{"formula": "bare anatase TiO2(101)", "case": "F atom (bonded to B; one of 2 alike) of intact adsorbed BF3, coverage 0.86 per nm²", "xc": "PBEsol ΔSCF on r²SCAN+rVV10 geometries", "remark": "not checked against measurements", "F 1s binding energy shift relative to F bonded to B in gas-phase BF₃ [eV]": -3.87}
{"formula": "2H-MoS₂", "sg": "P6₃/mmc", "case": "F atom occupying a S lattice site neighboring a Re atom occupying a Mo lattice site (F_S–Re_Mo), 2H polytype, at the measured lattice, charge 0, atom: F with 2 Mo at 2.14 Å, part of the defect", "xc": "PBEsol ΔSCF on r²SCAN geometries", "remark": "such values missed their lab check, which had only other elements", "F 1s core-level shift with respect to F_S in the -1 charge state [eV]": 0.57}
{"formula": "hydroxylated β-Ga2O3(010), with 5.8 terminal OH and 5.8 bridging OH per nm²", "case": "F atom (bonded to Mo; F-Mo 1.86 Å) of intact adsorbed MoF6, coverage 0.73 per nm²", "xc": "r²SCAN ΔSCF on r²SCAN+rVV10 geometries", "remark": "not checked against measurements; at best metastable, as a reacted form is lower; a bond of the surface opens; less sure, as electrons probably drifted into a level that the hole pulls down", "F 1s binding energy shift relative to F bonded to Mo in gas-phase MoF₆ [eV]": -3.12, "core-hole screening part of the F 1s CLS relative to F bonded to Mo in an isolated MoF₆ molecule [eV]": -1.54}
{"formula": "bare (111)-oriented aluminum surface", "case": "F atom (in F4Mo; bonded to Mo) of reacted MoF6 (split into F4Mo (on Al) and 2 × F (on Al)), adsorbed at an areal density of 0.91/nm²", "xc": "PBEsol ΔSCF on r²SCAN+rVV10 geometries", "remark": "not checked against measurements; other products may be lower", "BE(F 1s) + Φ(adsorbate-free surface) − BE(F 1s, F bonded to Mo in MoF₆ gas) [eV]": -5.15}
{"formula": "bare (0001)-oriented β-Si₃N₄ surface", "case": "F atom (in F3W; bonded to W; one of 2 alike) of the adsorbed product of the step WF5* → WF4* + F* (earlier: WF6 dissociates at its bond to F), adsorbed at an areal density of 0.67/nm²", "xc": "PBEsol ΔSCF on r²SCAN+rVV10 geometries", "remark": "not checked against measurements; the surface is metastable, as it has a lower form; the product may have lower forms; less sure, as electrons probably drifted into a level that the hole pulls down", "F 1s binding energy shift relative to F bonded to W in gas-phase WF₆ [eV]": -3.54}
{"formula": "MgO", "sg": "Fm-3m", "case": "F on O's site next to F on O's site, charge 0, atom: F with 4 Mg at 1.92 to 2.34 Å, part of the defect", "xc": "HSE06 ΔSCF on r²SCAN geometries", "remark": "such values missed their lab check, which had only other elements", "F 1s core-level shift with respect to F_O in the +1 charge state [eV]": -2.17}
{"formula": "Si₀.₅Ge₀.₅(100)-2×1 with 1 ML of H (one on every dimer atom)", "case": "F atom (in F3S; bonded to S; F-S 1.75 Å; one of 2 alike) of reacted SF4 (split into F3S (on Ge) and F (on Si)), adsorbed at an areal density of 0.82/nm²", "xc": "HSE06 ΔSCF on r²SCAN+rVV10 geometries", "remark": "not checked against measurements; one random arrangement of the alloy; other products may be lower", "F 1s BE shift from the 4-atom average of F bonded to S in gas-phase SF₄ [eV]": -5.28}
{"formula": "Si(100)-(2×1), with one H on each dimer atom", "case": "F atom (bonded to Si of the surface) of adsorbed atomic F, coverage 0.85 per nm²", "xc": "PBEsol ΔSCF on r²SCAN+rVV10 geometries", "remark": "not checked against measurements; a bond of the surface opens", "F 1s binding energy shift relative to F bonded to H in gas-phase HF [eV]": -4.19}
{"formula": "bare m-HfO₂(001) surface", "case": "F atom (bonded to 2 Hf of the surface) of reacted MoF6 (split into F4Mo (on Hf and O) and 2 × F (on Hf)), adsorbed at an areal density of 0.95/nm²", "xc": "HSE06 ΔSCF on r²SCAN+rVV10 geometries", "remark": "not checked against measurements; the surface is metastable, as it has a lower form; other products may be lower", "F 1s binding energy shift relative to F bonded to Mo in gas-phase MoF₆ [eV]": -3.04}
{"formula": "cubic Sc₂O₃", "sg": "Ia-3", "case": "F atom occupying an O lattice site neighboring a F atom occupying an O lattice site (F_O–F_O), charge 0, atom: F with 3 Sc at 2.06 to 2.21 Å, 1 F at 2.35 Å and 2 O at 2.39 to 2.62 Å, part of the defect", "xc": "PBEsol ΔSCF on r²SCAN geometries", "remark": "such values missed their lab check, which had only other elements", "F 1s core-level shift with respect to F_O in the +1 charge state [eV]": -1.52}
{"formula": "clean NiAl(110)", "case": "F atom (bonded to 2 Al of the surface) of reacted SF4 (split into S (on Al and Ni), 2 × F (on Al and Ni) and 2 × F (on Al)), adsorbed at an areal density of 1.08/nm²", "xc": "PBEsol ΔSCF on r²SCAN+rVV10 geometries", "remark": "not checked against measurements; other products may be lower", "ΔEB(F 1s) + Φ(adsorbate-free surface), relative to the average over 4 F bonded to S in gaseous SF₄ [eV]": -4.06}
{"formula": "clean GaAs(110)", "case": "F atom (bonded to Ga of the surface; F-surface Ga 1.77 Å) of reacted NF3 (split into FN (on As and Ga) and 2 × F (on Ga)), adsorbed at an areal density of 0.74/nm²", "xc": "HSE06 ΔSCF on r²SCAN+rVV10 geometries", "remark": "not checked against measurements; other products may be lower", "F 1s binding energy shift relative to F bonded to N in gas-phase NF₃ [eV]": -6.93}
{"formula": "fluorite CaF₂", "case": "La atom occupying a Ca lattice site neighboring a Na atom occupying a Ca lattice site (La_Ca–Na_Ca), charge 0, atom: F with 3 Ca at 2.40 Å and 1 La at 2.41 Å, 2.4 Å from the defect", "xc": "r²SCAN ΔSCF", "remark": "such values missed their lab check, which had only other elements", "F 1s core-electron binding energy shift (ΔCEBE) relative to the pristine lattice [eV]": 0.50, "initial-state contribution to the F 1s core-level shift relative to the perfect crystal [eV]": 0.65, "ΔEB(F 1s) due to final-state effects (vs. the pristine host) [eV]": -0.15}
{"formula": "bare wurtzite ZnO(10-10) surface", "case": "F atom (bonded to 2 Zn of the surface) of reacted HF (split into F (on Zn) and H (on O)), adsorbed at an areal density of 0.75/nm²", "xc": "PBEsol ΔSCF on r²SCAN+rVV10 geometries", "remark": "not checked against measurements; other products may be lower", "F 1s binding energy shift relative to F bonded to H in gas-phase HF [eV]": -5.41}
{"formula": "pristine hexagonal La₂O₃(0001)", "case": "F atom (in F4S; bonded to S; F-S 1.58 Å) of reacted SF6 (split into F4S (on La) and 2 × F (on La)), adsorbed at an areal density of 0.83/nm²", "xc": "PBEsol ΔSCF on r²SCAN+rVV10 geometries", "remark": "not checked against measurements; other products may be lower; a little less sure, as it converged slowly", "F 1s binding energy shift relative to F bonded to S in gas-phase SF₆ [eV]": -2.17}
{"formula": "Ru(0001) fully covered with fcc-site H", "case": "F atom (bonded to C; one of 3 alike) of intact adsorbed CF3, adsorbed at an areal density of 0.99/nm²", "xc": "r²SCAN ΔSCF on r²SCAN+rVV10 geometries", "remark": "not checked against measurements; at best metastable, as a reacted form is lower", "BE(F 1s) + Φ(adsorbate-free surface) − BE(F 1s, F bonded to H in HF gas) [eV]": -3.34, "F 1s BE shift, initial-state part (adsorbate-free surface WF added, reference: F bonded to H in gas-phase HF) [eV]": 0.66, "F 1s BE shift due to final-state effects, referenced to F bound to H in HF vapor (WF of the adsorbate-free surface added to the BE) [eV]": -4.00}
{"formula": "α-cristobalite SiO₂(101) slab with single (Q3) silanols at a coverage of 4.9 nm⁻²", "case": "F atom (in a molecule with no bond to the surface; bonded to C; one of 6 alike) of intact adsorbed hexafluoroacetylacetone (enol), adsorbed at an areal density of 0.61/nm²", "xc": "PBEsol ΔSCF on r²SCAN+rVV10 geometries", "remark": "not checked against measurements", "core-level F 1s binding-energy shift relative to F bonded to C in gaseous Hhfac, a mean over 6 such atoms [eV]": -0.03}
{"formula": "amorphous Al2O3 with 7.2 F per nm²", "case": "F atom (bonded to 2 Al of the surface; F-surface Al 1.75 to 1.78 Å) of reacted F2 (split into 2 × F (on Al)), coverage 0.90 per nm²", "xc": "PBEsol ΔSCF on r²SCAN+rVV10 geometries", "remark": "not checked against measurements; one small patch, and a learned potential made the glass; the surface is metastable, as it has a lower form; other products may be lower", "ΔBE(F 1s) vs. F bonded to F in F₂(g) [eV]": -1.98}